RPBE//rev-vdW-DF2 gives the dissociation of adsorbed CH3CH2CHC into adsorbed CH3CHCHC and H on Ru(10-15) (remark: not checked against measurements) a reaction energy (each species adsorbed separately) of -0.49 eV.
RPBE//rev-vdW-DF2 predicts that the CH3C(O)CC(CH3)O* + O* → CH3C(O)CC(CH2)O* + OH* step on the (110) surface of Mo (remark: not checked against measurements) has a reaction energy (each species adsorbed separately) of 1.11 eV.